SnSi$_{5}$ (P3m1), on the lattice of GeSi5 by PET-MAD-S 1.6 (machine-learned potential) -> isotropic shear modulus μ (Hill approximation) 44.72 GPa, Young's modulus (Voigt–Reuss–Hill average) 118.0 GPa, C11 172.2 GPa, C12 78.66 GPa, C13 69.32 GPa, C33 202.3 GPa
wurtzite MgO by PBEsol -> isotropic shear modulus μ (Hill approximation) 41.08 GPa, Young's modulus (Voigt–Reuss–Hill average) 110.0 GPa, C11 195.3 GPa, C12 104.2 GPa, C13 99.89 GPa; vs experiment: MgO (Fm-3m): Young's modulus 332 GPa (Kodak Irtran 5); MgO (periclase, Fm-3m): shear modulus 130 GPa (298 K)
TaVC$_{2}$ (P-6m2) by PET-OMat-S (machine-learned potential) -> isotropic shear modulus μ (Hill approximation) 75.89 GPa, Young's modulus (Voigt–Reuss–Hill average) 205.3 GPa, C11 313.5 GPa, C12 265.6 GPa, C13 87.64 GPa, C33 583.1 GPa
Sr$_{2}$PNbO$_{6}$ (P4/mmm) by SevenNet-l3i5 (machine-learned potential) -> isotropic shear modulus μ (Hill approximation) 74.90 GPa, Young's modulus (Voigt–Reuss–Hill average) 192.8 GPa, C11 281.6 GPa, C12 88.42 GPa, C13 84.38 GPa, C33 282.2 GPa